formula & space group & theory & remark & isotropic aggregate V$_S$ [km s⁻¹] & Debye characteristic temperature from elastic data [K] \\
\hline
Cu$_2$GaBSeS$_3$ & Cc & PET-MAD-S 1.6 (machine-learned potential) & - & 2.898 & 374.0 \\
Pd$_2$AuCu$_2$ & Cmcm & EAM (force field) & doubtful: it relaxed to a cell whose proportions differ from the given one's by over 8% & 1.773 & 246.4 \\
Sn2SeSO10 & C2 & GGA-PBEsol & - & 2.542 & 351.7 \\
RuInPb & Imma & GGA-PBEsol & - & 1.883 & 224.0 \\
Ac$_4$CuAg$_3$O$_4$SeS$_3$ & Cm & MACE-MPA-0 (machine-learned potential) & - & 1.942 & 236.8 \\
Pt$_6$Zn$_2$PbSb$_3$ & Pm & r²SCAN & - & 1.694 & 210.9 \\
AlGa3S6 & Cm & r²SCAN & - & 2.728 & 310.9 \\
Ni$_4$In$_6$BiSb & Amm2 & SevenNet-0 (machine-learned potential) & - & 1.047 & 131.7 \\
MgZnHg$_4$Se$_6$ & Cm & N12 & - & 1.565 & 173.3 \\
CdMgZn$_4$O$_6$ & Cm & MACE-MPA-0+D3(BJ) (machine-learned potential) & - & 2.492 & 358.5 \\
YLu$_3$S$_3$O$_4$ & Amm2 & MACE-MPA-0 (machine-learned potential) & - & 2.296 & 301.9 \\
RaAg$_2$SiSe$_4$ & I222 & GGA-PBEsol & - & 1.470 & 165.4 \\
InAl$_4$P$_5$ & I$\bar{4}$ & GGA-PBEsol & - & 3.812 & 456.0 \\
MgCd3HgSeTe4 & P1 & r²SCAN & - & 1.583 & 164.2 \\
Mn$_3$Fe$_2$Ge$_3$ & Fmmm & rVV10 & - & 3.375 & 488.4 \\
Sr$_4$Mg$_4$GaSn$_3$ & Pm & PET-OMat-S (machine-learned potential) & - & 2.328 & 248.5 \\
La$_4$Pd$_3$Rh & Cm & MACE-MPA-0 (machine-learned potential) & - & 1.477 & 168.6 \\
Ag$_4$CuPd$_5$ & Amm2 & EAM (force field) & - & 1.904 & 257.5 \\
Sc$_2$AlIn$_3$N$_6$ & P31m & GGA-PBEsol & - & 3.202 & 442.6 \\
Hf$_3$TiTa$_4$Cr$_4$ & P2/m & SevenNet-0 (machine-learned potential) & - & 1.711 & 224.7 \\
Ba4CaMg3Ge4 & Pm & PET-OMAD-S (machine-learned potential) & - & 2.073 & 224.0 \\
La$_4$Y$_3$AlO$_{12}$ & P$\bar{1}$ & MACE-MPA-0 (machine-learned potential) & - & 3.176 & 433.4 \\
CdAl4As2P2S & Pm & PET-OMAD-S (machine-learned potential) & - & 3.126 & 370.2 \\
SrYPb$_6$ & Fm$\bar{3}$m & GGA-PBEsol & - & 1.295 & 141.3 \\